{"compound": "CH3CCH3* → CH3CCH2* + H* on the Ni/Si-terminated NiSi(010) surface (lattice parameters b < a < c)", "method": "rev-vdW-DF2", "remark": "the barrier may be too low, as DFT didn't follow the whole path", "C-H distance in the transition state (breaking bond) [Å]": 1.80, "magnitude of the transition state's imaginary frequency (rigid slab) [cm-1]": 273, "net Bader charge on the adsorbate in the transition state [e]": -1.36, "zero-point correction to the forward barrier [eV]": -0.15}
{"compound": "the reaction Ru(EtCp)(dmpd)* + O* → Ru(CH3C(CH2)CHC(CH2)CH2)(EtCp)* + OH* on Ru(10-15)", "system": "dmpd: 2,4-dimethylpentadienyl", "method": "rev-vdW-DF2", "remark": "the barrier may be far too high, as the path may not begin at the reactant's lowest pose", "C-H distance in the transition state (breaking bond) [Å]": 1.43, "H-O distance in the transition state (forming bond) [Å]": 1.35, "magnitude of the transition state's imaginary frequency (rigid slab) [cm-1]": 1656}
{"compound": "the reaction CH3N(CH2)CH2* → CH2N(CH2)CH2* + H* on Al/Cu-terminated η2-CuAl(001) (axes b < c < a)", "method": "rev-vdW-DF2", "C-H distance in the transition state (breaking bond) [Å]": 1.75, "magnitude of the transition state's imaginary frequency (rigid slab) [cm-1]": 466, "net Bader charge on the adsorbate in the transition state [e]": -1.44, "zero-point correction to the forward barrier [eV]": -0.16}
{"compound": "reaction iPr-dad* → CH3CH(CH2)NCHCHNCH(CH3)CH3* + H* on Al-terminated NiAl(100)", "system": "iPr-dad: 1,4-diisopropyl-1,4-diazabutadiene", "method": "rev-vdW-DF2", "C-H distance in the transition state (breaking bond) [Å]": 1.44, "magnitude of the transition state's imaginary frequency (rigid slab) [cm-1]": 1287, "net Bader charge on the adsorbate in the transition state [e]": -2.41, "zero-point correction to the forward barrier [eV]": -0.13}
{"compound": "surface reaction CHCCHCHCHO_ads → CHCCHCHCO_ads + H_ads on single-crystal Pt(111)", "method": "rev-vdW-DF2", "C-H distance in the transition state (breaking bond) [Å]": 1.52, "magnitude of the transition state's imaginary frequency (rigid slab) [cm-1]": 626, "net Bader charge on the adsorbate in the transition state [e]": -0.11, "zero-point correction to the forward barrier [eV]": -0.15}
{"compound": "elementary step *CH3CH → *CH3C + *H on the Si/Ti-terminated (131) facet of TiSi2 (C54 structure, a < b < c)", "method": "rev-vdW-DF2", "C-H distance in the transition state (breaking bond) [Å]": 1.64, "magnitude of the transition state's imaginary frequency (rigid slab) [cm-1]": 1067, "net Bader charge on the adsorbate in the transition state [e]": -1.45, "zero-point correction to the forward barrier [eV]": -0.14}
{"compound": "reaction Rh(EtCp)(chd)* → Rh(cyclo[C(CHCH3)CHCHCHCH])(chd)* + H* on Rh(111) precovered with 7.6 CO per nm²", "system": "1.57 nm² cell, chd: 1,3-cyclohexadiene", "method": "rev-vdW-DF2", "C-H distance in the transition state (breaking bond) [Å]": 1.53, "magnitude of the transition state's imaginary frequency (rigid slab) [cm-1]": 923, "net Bader charge on the adsorbate in the transition state [e]": 0.61, "zero-point correction to the forward barrier [eV]": -0.14}
{"compound": "the reaction Ir(C2H4)2(Cp)* → Ir(cyclo[CCHCHCHCH])(C2H4)2* + H* on Ir(211) precovered with 1.6 (Cp) per nm²", "system": "1.82 nm² cell", "method": "rev-vdW-DF2", "C-H distance in the transition state (breaking bond) [Å]": 1.40, "magnitude of the transition state's imaginary frequency (rigid slab) [cm-1]": 726, "net Bader charge on the adsorbate in the transition state [e]": -0.50, "zero-point correction to the forward barrier [eV]": -0.18}